Relaxed structures from a DFT study of an adlayer of Al(CH3) on Al/Ru-terminated RuAl(110)

They can include metastable forms and reference structures, such as a clean host or a free molecule. Learned potentials proposed many of the starting structures, and made any amorphous part.

A slab (Al42C10H30Ru32), relaxed in rev-vdW-DF2 with the first 32 atoms held:
114
Lattice="10.3674 0 0 -3.4558 9.7744 0 0 0 25" pbc="T T F"
Ru 0.864 1.222 6
Al 3.456 1.222 6
Ru 6.048 1.222 6
Al 8.639 1.222 6
Al 0 3.665 6
Ru 2.592 3.665 6
Al 5.184 3.665 6
Ru 7.776 3.665 6
Ru -0.864 6.109 6
Al 1.728 6.109 6
Ru 4.32 6.109 6
Al 6.912 6.109 6
Al -1.728 8.553 6
Ru 0.864 8.553 6
Al 3.456 8.553 6
Ru 6.048 8.553 6
Al 0 0 8.116
Ru 2.592 0 8.116
Al 5.184 0 8.116
Ru 7.776 0 8.116
Ru -0.864 2.444 8.116
Al 1.728 2.444 8.116
Ru 4.32 2.444 8.116
Al 6.912 2.444 8.116
Al -1.728 4.887 8.116
Ru 0.864 4.887 8.116
Al 3.456 4.887 8.116
Ru 6.048 4.887 8.116
Ru -2.592 7.331 8.116
Al 0 7.331 8.116
Ru 2.592 7.331 8.116
Al 5.184 7.331 8.116
Ru 0.864 1.222 10.228
Ru 6.048 1.222 10.215
Ru 7.788 3.627 10.19
Ru 2.581 3.701 10.191
Al 5.184 3.662 10.241
Ru -0.864 6.109 10.227
Al 1.711 6.126 10.249
Ru 4.32 6.109 10.205
Al 6.929 6.092 10.249
Ru 6.058 8.517 10.191
Ru 0.851 8.591 10.19
Al 3.455 8.556 10.241
Al 3.443 1.245 10.254
Al 8.652 1.199 10.254
Al 0 3.665 10.271
Al -1.728 8.553 10.271
Al 1.778 2.597 12.222
Al 8.583 4.742 12.214
Al 0.056 7.476 12.214
Al 6.861 9.621 12.222
Al 5.163 0.003 12.28
Al 6.931 2.44 12.28
Al 3.468 4.871 12.269
Al 5.172 7.347 12.269
Ru 7.749 0 12.443
Ru 4.346 2.443 12.444
Ru 6.031 4.893 12.415
Ru 2.608 7.324 12.414
Ru 2.494 0.137 12.585
Ru -0.766 2.306 12.585
Ru 0.756 5.007 12.595
Ru -2.485 7.21 12.595
Al 0.863 1.222 14.37
Al 3.733 1.185 14.441
Al 8.362 1.257 14.44
Al 5.332 3.598 14.357
Al -0.057 3.666 14.432
Al 2.131 5.981 14.384
Al -0.864 6.109 14.355
Al 6.508 6.237 14.384
Al -1.672 8.552 14.432
Al 3.306 8.62 14.357
H 2.333 3.033 15.637
H 6.307 9.177 15.637
C 1.291 2.765 15.839
C -3.02 9.454 15.839
C -1.28 4.711 15.938
C -0.45 7.505 15.938
H 8.755 3.665 16.035
H -0.121 8.552 16.038
H 8.13 5.238 16.089
H 0.509 6.982 16.09
C 5.649 3.388 16.32
H 0.887 3.699 16.28
C 2.591 5.642 16.304
C 6.05 6.577 16.304
H -2.608 8.528 16.288
C 2.987 8.83 16.319
H 3.143 4.695 16.372
H 5.49 7.519 16.369
C 3.635 0.98 16.453
C 8.457 1.462 16.453
H 6.343 0.115 16.579
H 5.746 2.328 16.58
H 0.458 0.348 16.708
H 1.26 2.104 16.713
H 6.553 3.906 16.663
H 5.41 5.797 16.726
H 3.238 6.418 16.723
H 2.085 8.308 16.662
H 2.707 0.493 16.787
H 9.382 1.953 16.789
H -0.667 4.945 16.823
H -1.063 7.269 16.822
H 4.463 0.395 16.869
H 7.626 2.042 16.868
H 4.815 3.778 16.922
H 3.822 8.442 16.922
H 8.432 0.486 16.951
H 3.663 1.955 16.953
H 1.73 5.542 16.987
H 6.911 6.688 16.985

A slab (Al43C11H33Ru32), relaxed in rev-vdW-DF2 with the first 32 atoms held:
119
Lattice="10.3674 0 0 -3.4558 9.7744 0 0 0 25" pbc="T T F"
Ru 0.864 1.222 6
Al 3.456 1.222 6
Ru 6.048 1.222 6
Al 8.639 1.222 6
Al 0 3.665 6
Ru 2.592 3.665 6
Al 5.184 3.665 6
Ru 7.776 3.665 6
Ru -0.864 6.109 6
Al 1.728 6.109 6
Ru 4.32 6.109 6
Al 6.912 6.109 6
Al -1.728 8.553 6
Ru 0.864 8.553 6
Al 3.456 8.553 6
Ru 6.048 8.553 6
Al 0 0 8.116
Ru 2.592 0 8.116
Al 5.184 0 8.116
Ru 7.776 0 8.116
Ru -0.864 2.444 8.116
Al 1.728 2.444 8.116
Ru 4.32 2.444 8.116
Al 6.912 2.444 8.116
Al -1.728 4.887 8.116
Ru 0.864 4.887 8.116
Al 3.456 4.887 8.116
Ru 6.048 4.887 8.116
Ru -2.592 7.331 8.116
Al 0 7.331 8.116
Ru 2.592 7.331 8.116
Al 5.184 7.331 8.116
Ru 0.857 1.209 10.199
Ru 6.038 1.241 10.217
Al 8.656 1.228 10.243
Ru 7.776 3.633 10.204
Ru 2.583 3.715 10.195
Ru -0.842 6.093 10.25
Ru 4.321 6.103 10.192
Ru 6.061 8.53 10.178
Ru 0.855 8.572 10.193
Al 3.45 8.553 10.223
Al 3.457 1.245 10.263
Al -0.015 3.663 10.265
Al 5.172 3.655 10.273
Al 1.708 6.122 10.258
Al 6.931 6.095 10.25
Al -1.719 8.537 10.274
Al 1.716 2.524 12.098
Al 8.594 4.753 12.221
Al 5.181 7.35 12.247
Al 6.881 9.654 12.228
Al 5.16 0.03 12.252
Al 6.905 2.436 12.302
Al 3.477 4.945 12.27
Al 0.054 7.439 12.258
Ru 7.774 0.016 12.356
Ru 6.036 4.891 12.429
Ru 2.602 7.328 12.399
Ru 2.548 0.064 12.513
Ru -2.526 7.244 12.523
Ru -0.791 2.342 12.641
Ru 4.256 2.491 12.592
Ru 0.771 4.978 12.875
Al 3.367 8.671 14.239
Al 1.032 1.279 14.264
Al 2.574 3.528 14.417
Al 5.472 3.576 14.444
Al -1.069 6.133 14.374
Al 6.524 6.28 14.402
Al -1.776 8.586 14.435
Al 8.428 1.143 14.452
Al 3.682 1.049 14.567
Al 1.938 6.336 14.575
Al -0.106 3.565 14.739
H 5.771 0.814 15.396
H 8.132 4.009 15.437
H 1.294 9.088 15.406
C 2.285 9.513 15.649
C 8.267 5.058 15.72
H 6.579 9.141 15.887
C -2.863 9.715 15.872
C -0.87 7.529 16.034
H 4.927 7.71 15.971
H 7.265 5.359 16.069
C 5.703 6.937 16.12
C 3.225 4.168 16.192
H 0.309 0.937 16.251
H 3.844 5.065 16.252
H -0.18 6.714 16.284
H -0.288 8.411 16.312
C 6.025 3.272 16.354
C 8.237 0.894 16.456
H 7.084 3.065 16.492
C 3.298 1.091 16.592
C 2.024 6.746 16.563
H 3.776 3.356 16.655
H -1.558 5.099 16.673
H 5.217 6.132 16.687
H -1.708 7.414 16.735
H -2.222 9.377 16.692
H 2.421 9.431 16.731
H 4.842 9.603 16.72
H 7.281 1.243 16.842
H 5.491 2.443 16.825
C 0.062 3.446 16.761
H 2.347 4.325 16.818
H 6.443 7.376 16.808
H 2.429 1.691 16.885
H 3.071 6.817 16.89
H 1.545 7.676 16.858
H 3.162 0.102 17.046
H 9.013 1.4 17.038
H 5.802 4.167 16.953
H 4.161 1.504 17.126
H 0.806 2.724 17.127
H -0.894 3.213 17.245
H 0.372 4.427 17.153
H 1.564 5.957 17.173

A slab (Al43C11H33Ru32), relaxed in rev-vdW-DF2 with the first 32 atoms held:
119
Lattice="10.3674 0 0 -3.4558 9.7744 0 0 0 25" pbc="T T F"
Ru 0.864 1.222 6
Al 3.456 1.222 6
Ru 6.048 1.222 6
Al 8.639 1.222 6
Al 0 3.665 6
Ru 2.592 3.665 6
Al 5.184 3.665 6
Ru 7.776 3.665 6
Ru -0.864 6.109 6
Al 1.728 6.109 6
Ru 4.32 6.109 6
Al 6.912 6.109 6
Al -1.728 8.553 6
Ru 0.864 8.553 6
Al 3.456 8.553 6
Ru 6.048 8.553 6
Al 0 0 8.116
Ru 2.592 0 8.116
Al 5.184 0 8.116
Ru 7.776 0 8.116
Ru -0.864 2.444 8.116
Al 1.728 2.444 8.116
Ru 4.32 2.444 8.116
Al 6.912 2.444 8.116
Al -1.728 4.887 8.116
Ru 0.864 4.887 8.116
Al 3.456 4.887 8.116
Ru 6.048 4.887 8.116
Ru -2.592 7.331 8.116
Al 0 7.331 8.116
Ru 2.592 7.331 8.116
Al 5.184 7.331 8.116
Al 3.495 1.248 10.245
Ru 0.881 1.253 10.197
Al 5.175 3.631 10.25
Ru 7.768 3.641 10.18
Ru 2.578 3.667 10.237
Ru -0.887 6.123 10.206
Ru 4.303 6.095 10.185
Al 6.903 6.12 10.242
Al -1.74 8.565 10.245
Ru 0.871 8.556 10.15
Ru 6.037 8.559 10.25
Ru 6.099 1.205 10.266
Al 8.665 1.217 10.273
Al -0.011 3.684 10.266
Al 1.705 6.099 10.261
Al 3.472 8.541 10.257
Al 0.061 0.076 12.194
Al 3.452 4.844 12.234
Al 8.548 4.827 12.174
Al 5.134 7.257 12.215
Al 0.03 7.424 12.166
Al 1.703 9.662 12.165
Al 1.74 2.51 12.283
Al 7.012 2.489 12.286
Ru 2.614 0.074 12.411
Ru 6.006 4.878 12.406
Ru -0.821 2.441 12.532
Ru 2.596 7.293 12.473
Ru 4.447 2.368 12.642
Ru 0.692 4.977 12.602
Ru -2.583 7.35 12.572
Ru 4.379 9.696 12.932
Al 5.904 1.074 14.306
Al 2.067 5.838 14.345
Al -0.927 6.147 14.329
Al -1.53 8.671 14.348
Al 6.827 5.982 14.362
Al 6.216 8.493 14.382
Al 3.1 1.435 14.453
Al 0.211 3.541 14.524
Al 5.171 3.804 14.467
Al 8.713 1.473 14.614
Al 3.316 8.231 14.638
H 0.558 0.799 15.502
H 8.416 4.014 15.497
C 8.236 5.077 15.703
C -2.953 9.51 15.748
H 2.835 3.982 15.864
H 3.928 5.375 15.947
C -0.414 7.546 15.91
H 0.122 8.509 15.941
C 2.876 5.072 15.958
C 6.072 7.088 16.049
H 7.213 5.032 16.106
C 5.461 0.682 16.207
H 0.402 6.841 16.156
H 5.479 6.215 16.333
H -2.039 9.298 16.331
C 2.673 1.569 16.431
H 5.434 7.903 16.408
H 1.446 9.546 16.426
C 5.55 3.703 16.471
C 0.318 3.852 16.541
H 4.896 1.506 16.619
C 8.608 1.461 16.632
H -1.587 5.366 16.611
H 6.68 9.397 16.554
H 1.621 1.722 16.657
H 6.418 3.068 16.681
H 0.404 4.931 16.73
H 6.973 7.122 16.68
C 3.228 7.911 16.651
H 6.387 0.633 16.779
H -1.097 7.499 16.771
H 2.969 0.637 16.937
H 3.214 2.374 16.941
H 2.488 5.329 16.949
H 8.245 0.482 16.977
H 4.696 3.267 16.997
H 1.18 3.409 17.04
H 5.722 4.646 17.007
H 3.71 6.998 16.991
H 2.179 7.839 16.974
H 9.591 1.61 17.089
H 7.944 2.22 17.067
H -0.574 3.515 17.072
H 3.666 8.731 17.235

A slab (Al43C11H33Ru32), relaxed in rev-vdW-DF2 with the first 32 atoms held:
119
Lattice="10.3674 0 0 -3.4558 9.7744 0 0 0 25" pbc="T T F"
Ru 0.864 1.222 6
Al 3.456 1.222 6
Ru 6.048 1.222 6
Al 8.639 1.222 6
Al 0 3.665 6
Ru 2.592 3.665 6
Al 5.184 3.665 6
Ru 7.776 3.665 6
Ru -0.864 6.109 6
Al 1.728 6.109 6
Ru 4.32 6.109 6
Al 6.912 6.109 6
Al -1.728 8.553 6
Ru 0.864 8.553 6
Al 3.456 8.553 6
Ru 6.048 8.553 6
Al 0 0 8.116
Ru 2.592 0 8.116
Al 5.184 0 8.116
Ru 7.776 0 8.116
Ru -0.864 2.444 8.116
Al 1.728 2.444 8.116
Ru 4.32 2.444 8.116
Al 6.912 2.444 8.116
Al -1.728 4.887 8.116
Ru 0.864 4.887 8.116
Al 3.456 4.887 8.116
Ru 6.048 4.887 8.116
Ru -2.592 7.331 8.116
Al 0 7.331 8.116
Ru 2.592 7.331 8.116
Al 5.184 7.331 8.116
Al 3.494 1.248 10.245
Ru 0.881 1.253 10.197
Al 5.174 3.631 10.25
Ru 7.767 3.642 10.18
Ru 2.578 3.667 10.237
Ru -0.887 6.123 10.206
Ru 4.302 6.095 10.185
Al 6.902 6.12 10.242
Al -1.741 8.565 10.245
Ru 0.871 8.556 10.15
Ru 6.037 8.559 10.25
Ru 6.099 1.205 10.266
Al 8.664 1.217 10.273
Al -0.012 3.684 10.266
Al 1.704 6.099 10.262
Al 3.471 8.542 10.257
Al 0.06 0.077 12.194
Al 3.45 4.844 12.234
Al 8.547 4.828 12.174
Al 5.133 7.258 12.214
Al 0.029 7.424 12.167
Al 1.702 9.662 12.166
Al 1.739 2.51 12.283
Al 7.01 2.489 12.286
Ru 2.613 0.075 12.411
Ru 6.005 4.878 12.405
Ru -0.823 2.441 12.532
Ru 2.595 7.292 12.474
Ru 4.445 2.369 12.641
Ru 0.691 4.977 12.603
Ru -2.585 7.351 12.571
Ru 4.376 9.696 12.933
Al 5.901 1.075 14.306
Al 2.067 5.837 14.347
Al -0.93 6.148 14.329
Al -1.533 8.672 14.348
Al 6.824 5.983 14.361
Al 6.213 8.494 14.381
Al 3.097 1.437 14.453
Al 0.207 3.542 14.525
Al 5.169 3.805 14.466
Al 8.711 1.473 14.614
Al 3.312 8.232 14.639
H 0.555 0.799 15.504
H 8.408 4.016 15.494
C 8.231 5.079 15.702
C -2.956 9.51 15.749
H 2.822 3.985 15.877
C -0.418 7.547 15.911
H 0.112 8.513 15.944
C 2.866 5.076 15.966
H 3.919 5.373 15.963
C 6.067 7.09 16.047
H 7.209 5.036 16.108
C 5.455 0.684 16.206
H 0.401 6.846 16.157
H 5.474 6.216 16.328
H -2.044 9.298 16.336
C 2.668 1.572 16.43
H 5.428 7.904 16.408
H 1.441 9.548 16.425
C 5.545 3.705 16.471
C 0.308 3.851 16.542
H 4.888 1.509 16.617
C 8.602 1.46 16.632
H -1.589 5.365 16.609
H 6.673 9.398 16.552
H 1.616 1.724 16.656
H 6.411 3.069 16.683
H 0.395 4.93 16.732
H 6.967 7.122 16.679
C 3.223 7.915 16.652
H 6.38 0.638 16.78
H -1.102 7.495 16.772
H 2.964 0.64 16.937
H 3.208 2.377 16.94
H 8.237 0.482 16.976
H 4.689 3.272 16.994
H 1.169 3.407 17.044
H 5.718 4.649 17.006
H 2.47 5.341 16.952
H 3.706 7.002 16.993
H 2.175 7.842 16.974
H 9.585 1.608 17.091
H 7.938 2.219 17.066
H -0.585 3.515 17.071
H 3.661 8.736 17.235

A slab (Al43C11H33Ru32), relaxed in rev-vdW-DF2 with the first 32 atoms held:
119
Lattice="10.3674 0 0 -3.4558 9.7744 0 0 0 25" pbc="T T F"
Ru 0.864 1.222 6
Al 3.456 1.222 6
Ru 6.048 1.222 6
Al 8.639 1.222 6
Al 0 3.665 6
Ru 2.592 3.665 6
Al 5.184 3.665 6
Ru 7.776 3.665 6
Ru -0.864 6.109 6
Al 1.728 6.109 6
Ru 4.32 6.109 6
Al 6.912 6.109 6
Al -1.728 8.553 6
Ru 0.864 8.553 6
Al 3.456 8.553 6
Ru 6.048 8.553 6
Al 0 0 8.116
Ru 2.592 0 8.116
Al 5.184 0 8.116
Ru 7.776 0 8.116
Ru -0.864 2.444 8.116
Al 1.728 2.444 8.116
Ru 4.32 2.444 8.116
Al 6.912 2.444 8.116
Al -1.728 4.887 8.116
Ru 0.864 4.887 8.116
Al 3.456 4.887 8.116
Ru 6.048 4.887 8.116
Ru -2.592 7.331 8.116
Al 0 7.331 8.116
Ru 2.592 7.331 8.116
Al 5.184 7.331 8.116
Ru 0.892 1.229 10.21
Al 3.472 1.241 10.248
Ru 6.095 1.232 10.2
Ru 7.763 3.622 10.194
Ru 2.553 3.691 10.225
Al 5.162 3.663 10.236
Ru -0.897 6.097 10.186
Ru 4.277 6.111 10.196
Al 6.895 6.1 10.247
Al -1.718 8.561 10.245
Ru 0.899 8.581 10.185
Al 8.671 1.191 10.284
Al -0.016 3.664 10.272
Al 1.703 6.119 10.27
Ru 6.064 8.534 10.252
Al 3.483 8.552 10.279
Al -0.019 7.339 12.07
Al 0.093 0.07 12.213
Al 5.327 0.106 12.188
Al 8.56 4.801 12.182
Al 3.425 4.891 12.247
Al 5.109 7.201 12.212
Al 6.927 2.407 12.322
Al 1.716 2.474 12.264
Ru 6.024 4.851 12.415
Ru 9.499 2.423 12.517
Ru 4.305 2.477 12.45
Ru -0.712 9.763 12.533
Ru 0.732 4.952 12.626
Ru -2.582 7.348 12.623
Ru 2.482 7.411 12.651
Ru 4.512 9.599 12.828
Al -0.881 6.156 14.309
Al 0.864 8.624 14.258
Al 3.193 1.538 14.431
Al 5.226 3.628 14.39
Al 2.112 5.803 14.429
Al 6.858 5.912 14.383
Al 6.092 8.406 14.367
Al -1.816 8.847 14.377
Al 8.467 1.499 14.537
Al 0.227 3.439 14.485
Al 3.376 8.447 14.779
H 5.077 1.164 15.068
C 5.306 0.181 15.52
H 6.386 0.391 15.601
H 8.776 4.089 15.62
C 8.325 5.078 15.73
H 0.484 0.833 15.758
H 7.294 4.733 15.927
C -3.064 9.524 15.895
C -0.172 7.447 15.986
C 6.139 6.916 16.071
H 2.788 4.187 16.245
C 2.792 5.277 16.189
H 3.828 5.611 16.278
H 6.288 9.38 16.295
C 2.858 1.38 16.426
C 5.437 3.457 16.408
H 5.637 5.993 16.401
H 0.173 6.492 16.421
H 5.425 7.669 16.411
H 0.582 8.15 16.377
C 8.16 1.666 16.537
C 0.393 3.558 16.508
H -1.092 7.699 16.54
H 4.97 0.167 16.561
H 2.986 0.33 16.729
H 5.738 2.434 16.656
H -1.739 5.482 16.707
H 7.037 7.051 16.689
H 1.873 1.67 16.782
H 8.018 2.708 16.845
H 0.245 4.604 16.812
C 3.446 8.144 16.829
H -2.446 9.239 16.763
H 7.298 1.126 16.939
H 1.367 3.288 16.905
H 4.47 3.63 16.887
H 3.596 1.952 16.999
H 6.137 4.103 16.957
H 9.031 1.296 17.093
H -0.35 2.973 17.056
H 2.243 5.662 17.059
H 2.406 8.159 17.193
H 3.882 7.244 17.261
H 3.937 9.004 17.315

A slab (Al44C12H36Ru32), relaxed in rev-vdW-DF2 with the first 32 atoms held:
124
Lattice="10.3674 0 0 -3.4558 9.7744 0 0 0 25" pbc="T T F"
Ru 0.864 1.222 6
Al 3.456 1.222 6
Ru 6.048 1.222 6
Al 8.639 1.222 6
Al 0 3.665 6
Ru 2.592 3.665 6
Al 5.184 3.665 6
Ru 7.776 3.665 6
Ru -0.864 6.109 6
Al 1.728 6.109 6
Ru 4.32 6.109 6
Al 6.912 6.109 6
Al -1.728 8.553 6
Ru 0.864 8.553 6
Al 3.456 8.553 6
Ru 6.048 8.553 6
Al 0 0 8.116
Ru 2.592 0 8.116
Al 5.184 0 8.116
Ru 7.776 0 8.116
Ru -0.864 2.444 8.116
Al 1.728 2.444 8.116
Ru 4.32 2.444 8.116
Al 6.912 2.444 8.116
Al -1.728 4.887 8.116
Ru 0.864 4.887 8.116
Al 3.456 4.887 8.116
Ru 6.048 4.887 8.116
Ru -2.592 7.331 8.116
Al 0 7.331 8.116
Ru 2.592 7.331 8.116
Al 5.184 7.331 8.116
Ru 0.876 1.232 10.165
Al 8.631 1.213 10.246
Ru 2.552 3.648 10.226
Ru 7.716 3.653 10.205
Al 1.707 6.112 10.249
Ru 4.339 6.118 10.154
Al 6.927 6.108 10.243
Ru 6.095 8.55 10.186
Ru 0.884 8.551 10.222
Al 3.463 1.221 10.279
Ru 6.04 1.234 10.257
Al -0.033 3.679 10.264
Al 5.154 3.651 10.26
Ru -0.87 6.117 10.297
Al -1.695 8.551 10.274
Al 3.465 8.569 10.254
Al 3.487 4.924 12.031
Al 0.101 0.062 12.148
Al 5.224 7.347 12.086
Al 1.649 2.369 12.234
Al 8.493 4.786 12.159
Al 5.185 0.019 12.257
Al 6.837 2.452 12.296
Al 0.049 7.427 12.271
Ru 2.621 0.008 12.546
Ru 9.444 2.434 12.452
Ru 4.438 9.725 12.527
Ru 2.645 7.274 12.553
Ru 4.228 2.502 12.721
Ru 0.829 4.896 12.801
Ru 5.918 4.995 12.858
Ru 7.772 7.274 12.86
Al 2.742 3.898 14.183
Al -0.987 5.853 14.255
Al 4.274 6.258 14.297
Al 6.101 8.684 14.278
Al 8.329 1.421 14.429
Al 3.213 8.802 14.358
Al 0.112 3.226 14.479
Al 3.429 1.145 14.642
Al 5.553 3.376 14.642
Al 1.562 6.494 14.62
Al -1.526 8.599 14.613
Al 6.943 6.013 14.979
H 5.446 0.898 15.431
H 8.826 3.685 15.525
H 1.001 9.157 15.468
H -0.264 1.07 15.628
C 0.126 0.049 15.698
H 1.192 0.323 15.661
C 1.991 9.595 15.663
C 8.609 4.73 15.794
C 4.562 7.733 15.852
C 3.276 4.649 15.983
H 7.599 4.534 16.171
H 5.447 8.26 16.229
H 3.738 8.383 16.203
H 3.635 3.66 16.283
C 7.985 1.283 16.43
C 0.59 3.136 16.426
H 4.006 5.319 16.439
H 2.347 4.788 16.527
C -1.141 8.051 16.517
C 1.539 6.788 16.634
H 4.495 6.924 16.588
C 3.127 1.296 16.702
H 6.94 1.287 16.714
H 1.562 2.717 16.659
C 5.794 3.25 16.658
H -1.202 4.983 16.705
H -0.881 7.011 16.722
H 2.156 9.519 16.745
H 6.868 9.521 16.742
H 8.397 0.342 16.808
H 0.576 4.158 16.82
H 1.124 7.741 16.936
H 8.47 2.077 17.014
H -0.138 2.562 17.014
H 6.823 3.218 17.015
C 6.699 6.402 17.02
H -0.381 8.67 16.994
H 2.167 0.924 17.076
H 5.313 2.351 17.061
H 2.546 6.739 17.062
H -2.065 8.24 17.068
H 3.892 0.683 17.19
H 3.244 2.288 17.152
H 5.331 4.095 17.17
H 0.945 6.02 17.155
H 6.581 7.441 17.342
H 5.845 5.857 17.452
H 7.58 6.031 17.557

A slab (Al44C12H36Ru32), relaxed in rev-vdW-DF2 with the first 32 atoms held:
124
Lattice="10.3674 0 0 -3.4558 9.7744 0 0 0 25" pbc="T T F"
Ru 0.864 1.222 6
Al 3.456 1.222 6
Ru 6.048 1.222 6
Al 8.639 1.222 6
Al 0 3.665 6
Ru 2.592 3.665 6
Al 5.184 3.665 6
Ru 7.776 3.665 6
Ru -0.864 6.109 6
Al 1.728 6.109 6
Ru 4.32 6.109 6
Al 6.912 6.109 6
Al -1.728 8.553 6
Ru 0.864 8.553 6
Al 3.456 8.553 6
Ru 6.048 8.553 6
Al 0 0 8.116
Ru 2.592 0 8.116
Al 5.184 0 8.116
Ru 7.776 0 8.116
Ru -0.864 2.444 8.116
Al 1.728 2.444 8.116
Ru 4.32 2.444 8.116
Al 6.912 2.444 8.116
Al -1.728 4.887 8.116
Ru 0.864 4.887 8.116
Al 3.456 4.887 8.116
Ru 6.048 4.887 8.116
Ru -2.592 7.331 8.116
Al 0 7.331 8.116
Ru 2.592 7.331 8.116
Al 5.184 7.331 8.116
Ru 0.877 1.232 10.165
Al 8.632 1.213 10.245
Ru 2.553 3.647 10.225
Ru 7.717 3.653 10.206
Al 1.708 6.111 10.249
Ru 4.339 6.117 10.154
Al 6.928 6.108 10.243
Ru 6.096 8.549 10.185
Ru 0.885 8.551 10.222
Al 3.463 1.22 10.278
Ru 6.04 1.234 10.257
Al 5.154 3.65 10.26
Al -0.032 3.678 10.264
Ru -0.87 6.116 10.297
Al -1.694 8.551 10.273
Al 3.466 8.568 10.254
Al 3.486 4.922 12.03
Al 0.102 0.061 12.146
Al 5.226 7.347 12.085
Al 1.65 2.37 12.234
Al 8.495 4.785 12.16
Al 5.186 0.018 12.256
Al 6.838 2.451 12.295
Al 0.05 7.427 12.272
Ru 2.622 0.007 12.545
Ru 9.445 2.434 12.452
Ru 4.44 9.725 12.526
Ru 2.646 7.273 12.551
Ru 4.228 2.501 12.719
Ru 0.831 4.896 12.8
Ru 5.919 4.994 12.854
Ru 7.774 7.272 12.858
Al 2.744 3.897 14.186
Al -0.983 5.854 14.256
Al 4.277 6.258 14.294
Al 6.105 8.684 14.276
Al 8.329 1.421 14.427
Al 3.217 8.8 14.355
Al 0.112 3.227 14.478
Al 3.434 1.141 14.64
Al 5.555 3.376 14.639
Al 1.566 6.492 14.62
Al -1.527 8.599 14.612
Al 6.946 6.012 14.974
H 5.451 0.896 15.427
H 8.825 3.68 15.524
H 1.006 9.153 15.459
H -0.258 1.063 15.624
C 0.134 0.044 15.699
H 1.199 0.322 15.664
C 1.995 9.593 15.658
C 8.616 4.726 15.794
C 4.568 7.727 15.85
C 3.284 4.64 15.987
H 7.605 4.537 16.173
H 5.455 8.251 16.223
H 3.746 8.381 16.199
H 3.646 3.653 16.287
C 7.991 1.275 16.429
C 0.596 3.133 16.423
H 4.013 5.315 16.436
H 2.356 4.78 16.532
C -1.134 8.045 16.513
C 1.549 6.784 16.634
H 4.5 6.919 16.586
C 3.133 1.29 16.702
H 6.948 1.281 16.716
H 1.566 2.707 16.654
C 5.804 3.247 16.652
H -1.193 4.976 16.704
H -0.875 7.004 16.717
H 2.158 9.515 16.741
H 6.873 9.516 16.742
H 8.4 0.33 16.801
H 0.591 4.155 16.82
H 1.137 7.739 16.938
H 8.481 2.065 17.014
H -0.135 2.564 17.01
H 6.834 3.209 17.005
C 6.706 6.399 17.017
H -0.367 8.662 16.984
H 2.174 0.916 17.076
H 5.318 2.351 17.057
H 2.555 6.732 17.061
H -2.053 8.238 17.07
H 3.898 0.678 17.19
H 3.248 2.283 17.152
H 5.347 4.096 17.164
H 0.953 6.019 17.157
H 6.591 7.439 17.338
H 5.85 5.858 17.448
H 7.585 6.026 17.557

A slab (Al44C12H36Ru32), relaxed in rev-vdW-DF2 with the first 32 atoms held:
124
Lattice="10.3674 0 0 -3.4558 9.7744 0 0 0 25" pbc="T T F"
Ru 0.864 1.222 6
Al 3.456 1.222 6
Ru 6.048 1.222 6
Al 8.639 1.222 6
Al 0 3.665 6
Ru 2.592 3.665 6
Al 5.184 3.665 6
Ru 7.776 3.665 6
Ru -0.864 6.109 6
Al 1.728 6.109 6
Ru 4.32 6.109 6
Al 6.912 6.109 6
Al -1.728 8.553 6
Ru 0.864 8.553 6
Al 3.456 8.553 6
Ru 6.048 8.553 6
Al 0 0 8.116
Ru 2.592 0 8.116
Al 5.184 0 8.116
Ru 7.776 0 8.116
Ru -0.864 2.444 8.116
Al 1.728 2.444 8.116
Ru 4.32 2.444 8.116
Al 6.912 2.444 8.116
Al -1.728 4.887 8.116
Ru 0.864 4.887 8.116
Al 3.456 4.887 8.116
Ru 6.048 4.887 8.116
Ru -2.592 7.331 8.116
Al 0 7.331 8.116
Ru 2.592 7.331 8.116
Al 5.184 7.331 8.116
Ru 0.857 1.202 10.193
Al 8.648 1.237 10.247
Ru 6.035 1.252 10.228
Ru 2.574 3.681 10.159
Ru 7.752 3.651 10.235
Ru 4.329 6.11 10.2
Ru 6.075 8.548 10.161
Ru 0.87 8.56 10.203
Al 3.446 8.551 10.236
Al 3.462 1.225 10.26
Al -0.029 3.66 10.261
Al 5.18 3.673 10.288
Ru -0.851 6.091 10.263
Al 1.71 6.12 10.253
Al 6.922 6.098 10.272
Al -1.711 8.532 10.283
Al 1.716 2.498 12.084
Al 3.409 4.848 12.119
Al 5.167 0.008 12.24
Al 8.571 4.758 12.226
Al 0.058 7.448 12.243
Al 5.258 7.443 12.168
Al 6.889 9.667 12.227
Al 6.899 2.458 12.315
Ru 7.759 0.021 12.37
Ru 2.552 0.064 12.538
Ru 2.651 7.243 12.516
Ru -0.778 2.341 12.641
Ru 4.283 2.479 12.599
Ru -2.513 7.221 12.605
Ru 5.918 5.016 12.731
Ru 0.756 4.966 12.856
Al 4.289 6.181 14.234
Al 1.037 1.268 14.273
Al -0.986 6.103 14.333
Al 3.347 8.725 14.297
Al 8.447 1.143 14.438
Al 2.637 3.568 14.355
Al 5.494 3.422 14.536
Al -1.751 8.586 14.461
Al 3.66 1.066 14.594
Al 1.673 6.397 14.647
Al 0.037 3.539 14.76
Al 6.896 6.223 14.781
H 8.47 3.754 15.057
H 1.134 9.132 15.202
H 5.624 0.872 15.263
C 8.401 4.757 15.534
C 2.084 9.581 15.542
H 5.457 8.118 15.625
C 4.539 7.543 15.745
H 7.346 4.648 15.817
C 0.625 0.013 15.929
C -0.817 7.55 16.028
H 6.724 9.066 16.011
C 3.342 4.275 16.138
H 3.77 8.242 16.128
H 0.176 0.955 16.284
H -0.029 8.254 16.289
C 8.198 0.929 16.443
H 4.05 5.064 16.412
H -0.469 6.597 16.44
C 6.06 3.146 16.45
H -1.515 4.77 16.528
C 3.275 1.135 16.622
H 7.123 2.974 16.599
H 3.747 3.357 16.569
H 4.652 6.941 16.648
H 2.107 9.536 16.635
H 2.419 4.481 16.68
C 1.835 6.691 16.672
H -1.68 7.75 16.669
H -2.106 9.583 16.718
H 7.158 0.996 16.754
C 0.237 3.424 16.792
H 5.109 9.74 16.811
H 2.386 1.686 16.943
H 5.555 2.301 16.926
C 6.81 6.531 16.879
H 3.188 0.12 17.033
H 8.737 1.69 17.018
H 5.794 4.029 17.045
H 1.6 7.711 16.984
H 2.825 6.472 17.07
H 4.119 1.568 17.169
H 1.048 2.783 17.16
H 0.435 4.425 17.202
H 1.148 6.045 17.234
H -0.685 3.092 17.287
H 6.013 5.901 17.306
H 6.625 7.542 17.265
H 7.728 6.173 17.361
